diffusion of N along the fcc Ir Σ5 (310)[001] symmetric tilt GB was studied in RPBE (remark: the same calculation in r2SCAN missed its lab check), where its excess energy of N on a substitutional site over the most favorable N configuration there equals 0.81 eV and its energy difference between interstitial N and the most stable state of N there equals 0.00 eV.
Within LAK on r2SCAN geometries, a Zn atom (bonded to 5 O; 3.20 Å from the defect) at an O vacancy with one H 2.2 Å away (charge -1; as H on metal; the missing O was bonded to 2 Ga and 1 Zn; the metals nearest to the vacant site are Ga at 1.6 Å, Zn at 1.7 Å, Ga at 2.7 Å, Zn at 3.1 Å and Zn at 3.2 Å) in a-InGaZnO (In:Ga:Zn = 1:1:2) (remark: such values missed their lab check; a learned potential made the glass; metals trap two of the electrons, and in HSE06 such forms are almost never as stable as charge +1; includes a lasting rearrangement of the glass; the sign means little, as η is near 1) is found to have a zinc-67 quadrupolar coupling C_Q of -30.4 MHz.
An oxygen self-interstitial (O_{i}) in MgO (N↑ − N↓ equivalent to 1 μB at q = -1 and 0 μB at q = -2) was studied in r2SCAN meta-GGA (remark: one charge is never the lowest (negative U); the carrier changes its orbital on the way; one vibration describes it poorly; such barriers missed their lab check, and real ones can be far lower), where its classical barrier to electron trapping by the defect in charge state -1, from configuration-coordinate curves equals 0.16 eV, its electron capture barrier from Marcus theory (initial charge state -1) equals 0.06 eV and its Marcus barrier for hole capture in charge state -2 equals 0.34 eV.
interstitial hydrogen near the interface between Al2O3 and Si(001) (a-Al2O3, 0.8 Å from interface 2 (bottom Si(001) face against Al2O3), 1 O neighbours for q = +1, 1 Si neighbours for q = -1) was studied in HISS (remark: one site in one model; shallow levels aren't counted; its depth differs with its charge), where its equilibrium charge state at EF = E_VBM of Si equals 1 e and its equilibrium charge state at EF = EC in Si equals -1 e.
Within optB88-vdW//rev-vdW-DF2, the reaction Si2Cl6* → 2 SiCl3* on Si-terminated IrSi(011) (axes b < a < c) precovered with 2.5 CH2CHCH2 per nm² (slab cell with a surface area of 1.57 nm²) (remark: the same calculation in rev-vdW-DF2 missed its lab check on clean surfaces' barriers; the barrier may be too high, as the path starts above the reactants' lowest state; the barrier may be too low, as DFT didn't follow the whole path) is found to have an energy barrier for the surface reaction from the adsorbed initial state of 2.33 eV and an apparent activation barrier, referenced to the gas-phase reactant of 1.61 eV.
gaseous TeMe (name: methyltellurium) was studied in binary-encounter-Bethe (BEB) theory on Hartree-Fock orbitals with an ωB97M-V threshold (remark: this method missed its lab check), where its maximum of the total ionization cross section σ_ion(E) for electron collisions equals 8.52 Å².
The reaction O(g) → O(surface) on O-adsorbed Pd(111) (θ = 22.9 O/nm², initially adsorbate-free surface) (0.79 nm² slab cell) was studied in rev-vdW-DF2//r2SCAN+rVV10 (remark: r2SCAN+rVV10 missed its lab check; a rebuilt layer, which a real surface needn't reach; its electronic state is in doubt; r2SCAN+rVV10's magnetism here may be an artefact), where its average reaction energy from zero to this coverage equals -3.87 eV.
The etch step (*O)SiCl3 + HF(g) → *OH + SiCl3F(g) (HF breaking the last Si-O back bond; once the site has reacted with 2 HCl) on (101)-oriented α-cristobalite SiO2 with 4.9 single surface silanol groups per square nanometer (A_cell = 1.63 nm²) was studied in transition-state theory on r2SCAN+rVV10 (remark: this method missed its lab check on barriers), where its base-10 logarithm of the reaction rate in s⁻¹ per unoccupied site, starting from the gaseous reactant at 1 Torr and 250 °C equals -6.2, its base-10 logarithm of the reaction rate in s⁻¹ per unoccupied site, starting from the gaseous reactant at 1 Torr and 600 °C equals -2.8, its base-10 logarithm of the first-order rate constant in s⁻¹ for reaction of the adsorbed reactant at 25 °C equals -13.0, its base-10 logarithm of the first-order rate constant in s⁻¹ for reaction of the adsorbed reactant at 250 °C equals -1.9 and its base-10 logarithm of the first-order rate constant in s⁻¹ for reaction of the adsorbed reactant at 600 °C equals 4.0.
The etch step (*Si)2SiF2 + Br2(g) → (*Si)SiBrF2 + *SiBr (Br2 breaking the Si-Si back bond; once the site has reacted with 1 F2) on F-terminated Si(100)-(2×1) (one F per dimer atom) (A_cell = 1.18 nm²) was studied in r2SCAN+rVV10 (remark: its k-points omit Γ, so the gap may be too wide), where its position of the slab's highest filled level prior to reaction, with the vacuum level set to zero equals -6.76 eV and its lowest unoccupied level of the slab relative to the vacuum level before reaction equals -5.31 eV.
Within r2SCAN meta-GGA, an O atom (bonded to 4 In; 2.58 Å from the defect) at an O vacancy with one H 2.8 Å away (charge -1; as H on metal; the missing O was bonded to 3 In; the metals nearest to the vacant site are In at 1.5 Å, In at 1.9 Å, In at 2.3 Å, In at 2.8 Å and In at 3.4 Å) in indium zinc oxide (amorphous, 5 In per 1 Zn) (remark: such values missed their lab check; a learned potential made the glass; metals trap two of the electrons, and in HSE06 such forms are almost never as stable as charge +1) is found to have a C_Q(¹⁷O) of 3.13 MHz and an asymmetry parameter η of the electric field gradient tensor of 0.53.
Within HSE06 hybrid DFT, Rh on Ga's site in beta-Ga2O3 (C2/m) (charge +1, spin 1/2, on the Ga site with 6 O at a mean 2.00 Å, about Cs symmetry, nucleus: Ga with 6 O at 1.92 to 2.13 Å, 3.12 Å from the atom with the most spin, mean of 2 alike) is found to have an e²qQ/h for ⁶⁹Ga of 10.9 MHz, a ηQ of 0.62, a Voronoi spin population of the atom of 0.001 electrons, a s-projected spin magnetization within the atom's PAW sphere of 0.001 electrons and a p contribution to the site's PAW-sphere spin magnetisation of 0.001 electrons.
B on C's site next to B on Si's site in 3C-SiC (F-43m) (3C polytype, charge -1, spin 1/2, about C3v symmetry, nucleus: C with 1 B at 1.70 Å and 3 Si at 1.89 to 1.90 Å, 2.93 Å from the atom with the most spin, mean of 3 alike) was studied in r2SCAN on HSE06 geometries, where its Voronoi spin population of the atom equals 0.044 electrons.
A Ga atom (bonded to 5 O; 3.66 Å from the defect) at an O vacancy holding one H (charge -1; as H on metal; the missing O was bonded to 1 In and 2 Ga; nearest metals Ga at 1.6 Å, Ga at 2.0 Å, In at 2.2 Å, Ga at 3.3 Å and Ga at 3.3 Å) in indium gallium oxide (amorphous, 1 In per 5 Ga) was studied in r2SCAN meta-GGA (remark: such values missed their lab check; a learned potential made the glass; metals trap two of the electrons, and in HSE06 such forms are almost never as stable as charge +1), where its C_Q (e²qQ/h) of ⁷¹Ga equals -12.3 MHz and its asymmetry parameter η of the electric field gradient tensor equals 0.04.
Within r2SCAN with HSE06 band edges, rhenium at the titanium position (Re_{Ti}) in rutile TiO2 (atoms exchanged with reservoirs of the pure elements) (remark: not checked against measurements) is found to have a formation energy for EF in the middle of the band gap of 3.73 eV and a thermodynamically stable charge state at EF = E_VBM + Eg/2 of 3 e.
Within r2SCAN+rVV10, a free-standing HfO2 slab (parent phase: tetragonal P42/nmc, orientation: (112), cation layers: 8) (indexed using lattice constants 3.6 × 3.6 × 5.2 Å, double-sided O adsorption as peroxo species, +1 O per face per lateral cell of 36 Å²) (remark: not checked against measurements) is found to have an interlayer relaxation between cation layers 1 and 2 relative to the bulk (numbered from the surface, averaged over both faces) of -14.4 %, an interlayer relaxation between cation layers 2 and 3 relative to the bulk (numbered from the surface, averaged over both faces) of 6.2 %, an interlayer relaxation between cation layers 3 and 4 relative to the bulk (numbered from the surface, averaged over both faces) of 2.0 % and an interlayer relaxation between cation layers 4 and 5 relative to the bulk (numbered from the surface, averaged over both faces) of -3.3 %.
Within PBE0-D3(BJ)//ωB97X-D3(BJ), the protonolysis reaction AlH(CH3)2(g) + CH3SH(g) → Al(CH3S)(CH3)2(g) + H2(g) (remark: the same calculation in ωB97M-V missed its lab check on activation energies) is found to have an enthalpic barrier at 298 K from infinitely separated reactants along the singlet reaction path of -26.9 kJ/mol.
Within LAK on r2SCAN geometries, an O atom (bonded to 3 In and 1 Ga; 3.56 Å from the defect) at an O vacancy (charge 0; the missing O was bonded to 4 In; nearest metals In at 1.8 Å, In at 2.1 Å, In at 2.4 Å, In at 2.6 Å and In at 3.8 Å) in a-InGaZnO (In:Ga:Zn = 3:1:1) (remark: such values missed their lab check; a learned potential made the glass) is found to have a C_Q(¹⁷O) of 2.40 MHz.
Within r2SCAN molecular dynamics, the recoil ejection of SiCl from the surface of H-terminated Si0.5Ge0.5(100)-(2×1), one H per dimer atom, with Cl replacing H at 0.8 nm⁻² (individual trajectory after a 8.045 eV surface-normal kick toward the vacuum on SiCl as a whole, linked to the slab by 3 Si–Ge bonds, its Si located 1.94 Å below the uppermost atom, 1.22 nm² cell at 0 K) is found to have a pull-back force on SiCl at 128.96 fs of 0.69 eV/Å and a pull-back force on SiCl at 164.16 fs of 0.42 eV/Å.
Within HISS, an Al vacancy near the interface of pseudomorphic Al0.25Ga0.75N on GaN(0001) (6.1 Å into the Al0.25Ga0.75N from interface 2, the N face, (000-1), of GaN against Al0.25Ga0.75N, at a site bonded to 4 N) (remark: one site in one model; the defect moves or rebonds away from this site; the same calculation in HSE06 missed its lab check) is found to have a Hubbard U of the defect level, U_eff, with q = +3 as the middle charge state of 1.11 eV.
Within r2SCAN on HSE06 geometries, the calcium-magnesium pair (Ca_{Al}–Mg_{Al}) in AlN (charge -1, spin 1/2, about Cs symmetry, nucleus: N with 4 Al at 1.86 to 1.91 Å, 2.8 Å from the atom with the most spin, mean of 2 alike) is found to have an e²Qq/h (¹⁴N) of 0.12 MHz and a Voronoi spin population of the atom of 0.051 electrons.
The reaction Al* + 3 F* + 3 Hdmae(g) → Al vacancy + Al(dmae)3(g) + 3 HF(g) (dmae = 2-dimethylaminoethoxide) at a top Al atom (originally bonded to 5 F) on α-AlF3(01-12) at its fivefold site (1.92 nm² cell) was studied in HSE06-D3(BJ)//r2SCAN+rVV10 (remark: r2SCAN+rVV10 missed its lab check on which materials etch), where its energy change of the overall reaction per etched atom equals 5.03 eV.
the product complex of the gas-phase protolysis RhF5I + HI → RhF4I2 + HF (doublet) was studied in ωB97X-D3(BJ) (remark: spin-contaminated), where its scissile Rh–F bond distance equals 3.40 angstrom, its Mayer bond order (MBO) of the Rh–F bond cleaved during the reaction equals 0.00, its scissile H–I bond distance equals 4.61 angstrom, its Mayer bond order (MBO) of the H–I bond cleaved during the reaction equals 0.00, its Rh-I internuclear distance for the bond formed in going from reactants to products equals 2.61 angstrom and its Rh-I Mayer bond order (bond formed by the reaction) equals 0.65.
an As dangling bond (backed by two Ga and one As) with added F near the interface of Al2O3 on As-terminated GaAs(001) (1.2 Å into the GaAs from interface 2, the lower As-terminated (001) face of GaAs against Al2O3) was studied in HISS (remark: one site in one model; a metastable level in HSE06; a lower structure may be missing; the passivant doesn't stay bonded at the defect; the defect moves or rebonds away from this site; the same calculation in HSE06 missed its lab check), where its thermodynamic charge transition level ε(0/-1) referenced to the GaAs valence band maximum equals 0.78 eV.
perovskite BaZrO3 with 2 N substituting for O and 1 O vacancy per 8 formula units (most stable configuration found, stress-free, Pm symmetry) was studied in r2SCAN+rVV10 (remark: not checked against measurements), where its relative contribution of N orbitals to the VB edge equals 0.49, its relative contribution of O orbitals to the VB edge equals 0.39, its relative contribution of Zr orbitals to the VB edge equals 0.08, its normalised weight w_Zr at the conduction band edge equals 0.44, its normalised weight w_O at the conduction band edge equals 0.27 and its normalised weight w_Ba at the conduction band edge equals 0.18.
Mg migration by the interstitial mechanism in Ti2CN (I41/amd) (an ordered alloy) was studied in RPBE on r2SCAN geometries (remark: not checked against measurements), where its Em along [100] equals 1.02 eV, its migration energy for three-dimensional diffusion equals 1.31 eV and its highest saddle-point energy along the Mg diffusion path relative to bulk Mg equals 9.56 eV.
the reaction HCHO* → CH2* + O* on Ru(0001) precovered with 2.0 CH2CHCHCH2 per nm² (1.02 nm² cell) was studied in harmonic transition-state theory on RPBE//rev-vdW-DF2 (remark: any barrier to entering the layer is left out), where its log10 of the reactive sticking coefficient at 300 °C, neglecting site blocking by the layer equals -7.2.
An O atom (bonded to 3 Ga and 1 Zn at 1.88 to 2.18 Å) in gallium zinc oxide (amorphous, 1 Ga per 1 Zn) (melt-quench model no. 6, without defects) was studied in r2SCAN meta-GGA (remark: such values missed their lab check; a learned potential made the glass), where its C_Q(¹⁷O) equals 3.65 MHz and its asymmetry parameter η of the electric field gradient tensor equals 0.65.
Within rev-vdW-DF2, adsorbed CH3O on Mo(110) with preadsorbed CO at 7.1 per nm² (slab cell with a surface area of 1.12 nm²) is found to have a total net Bader charge summed over the adsorbate atoms of -0.51 e, an adsorption-induced work function change of -0.46 eV and a highest harmonic vibrational frequency of the adsorbate of 3089 1/cm.
Chlorine diffusing interstitially in Ta2AlC (P63/mmc) (at the highest saddle for in-plane diffusion in (001), Cl coordinated by 3 Al, 3 Ta and 1 C, host Al displaced off lattice sites) was studied in r2SCAN meta-GGA, where its Bader charge on Cl equals -1.29 e and its Bader atomic volume of chlorine equals 16.7 Å³.
Within r2SCAN on HSE06 geometries, the zirconium-hydrogen pair (Zr_{Al}–H_{i}) in α-Al2O3 (charge +1, spin 1/2, about C1 symmetry, nucleus: Zr with 1 H at 1.93 Å and 6 O at 1.99 to 2.14 Å, part of the defect, 1.93 Å from the atom with the most spin) (remark: this charge is never the stable one; the isotropic part lacks core polarization; in a test radical the isotropic part was over 25% off the all-electron value) is found to have an anisotropic component (A∥ − A_iso)/2 of the ⁹¹Zr hyperfine tensor of -19.8 MHz.
A Ga atom (bonded to 4 O; 3.32 Å from the defect) at interstitial H (charge +1; as a hydroxyl; nearest metals Ga at 2.3 Å, Ga at 2.3 Å, Ga at 2.5 Å, Ga at 3.3 Å and Ga at 3.3 Å) in gallium zinc oxide (amorphous, 5 Ga per 1 Zn) was studied in r2SCAN meta-GGA (remark: not checked against measurements; a learned potential made the glass; without the cell's charged background, about 0.2 eV higher per unit of positive charge; with the core hole its sign may differ), where its Ga 1s binding energy shift in the initial-state approximation, relative to the Ga mean in the pristine film equals 0.09 eV and its initial-state Ga 1s core-level binding energy shift relative to the same atom in the defect-free structure equals 0.28 eV.
An In atom (bonded to 6 O; 2.60 Å from the defect) at interstitial H (charge +1; as a hydroxyl; nearest metals In at 2.5 Å, In at 2.6 Å, In at 2.6 Å, In at 2.7 Å and In at 3.2 Å) in a-InGaZnO (In:Ga:Zn = 10:1:1) was studied in r2SCAN meta-GGA (remark: such values missed their lab check, which had only other elements; a learned potential made the glass; the sign means little, as η is near 1), where its ¹¹⁵In quadrupolar coupling constant C_Q equals 68 MHz and its asymmetry parameter η of the electric field gradient tensor equals 0.95.